Computed values

formula & space group & functional & result \\
\hline
BeZnI$_{3}$Br & P1 & HSE06+D3 & mean nearest-neighbour (NN) distance of bromine for a coordination number of 2 2.323 Å \\
ordered CdBr$_{0.5}$Cl$_{2.5}$ & C2 & GGA-PBEsol & mean nearest-neighbour (NN) distance of bromine for a coordination number of 2 2.398 Å; mean nearest-neighbour (NN) distance of chlorine for a coordination number of 2 2.455 Å \\
RhClBr$_{2}$ & C2/m & HSE06+D3 & mean nearest-neighbour (NN) distance of bromine for a coordination number of 2 2.466 Å \\
Ge4F4IBr3 & Cm & r2SCAN+rVV10 & mean nearest-neighbour (NN) distance of bromine for a coordination number of 2 2.662 Å; mean nearest-neighbour (NN) distance of iodine for a coordination number of 2 2.846 Å \\
RbCdSbBr5Cl & P1 & r²SCAN & mean nearest-neighbour (NN) distance of bromine for a coordination number of 2 2.806 Å \\
CaMgTl$_{2}$BrCl$_{5}$ & P1 & GGA-PBEsol & mean nearest-neighbour (NN) distance of bromine for a coordination number of 2 2.781 Å \\
CsZnSbBr$_{5}$Cl & P1 & r²SCAN & mean nearest-neighbour (NN) distance of bromine for a coordination number of 2 2.728 Å \\
Hf$_{2}$Se$_{4}$Br$_{3}$Cl & P1 & r2SCAN+D3(BJ) & mean nearest-neighbour (NN) distance of bromine for a coordination number of 2 2.752 Å \\
RbMgAsBrCl$_{5}$ & P1 & HSE & mean nearest-neighbour (NN) distance of bromine for a coordination number of 2 2.672 Å \\
K$_{2}$LiScI$_{3}$Br$_{3}$ & Cm & r²SCAN & mean nearest-neighbour (NN) distance of bromine for a coordination number of 2 2.683 Å; mean nearest-neighbour (NN) distance of iodine for a coordination number of 2 2.971 Å \\
ordered PtI$_{0.75}$Br$_{1.25}$ & P1 & r²SCAN & mean nearest-neighbour (NN) distance of bromine for a coordination number of 2 2.464 Å \\
RbCdSbBr3Cl3 & No. 1 & r²SCAN & mean nearest-neighbour (NN) distance of bromine for a coordination number of 2 2.803 Å \\
CsLiTeBr$_{5}$Cl & P1 & r²SCAN & mean nearest-neighbour (NN) distance of bromine for a coordination number of 2 2.743 Å \\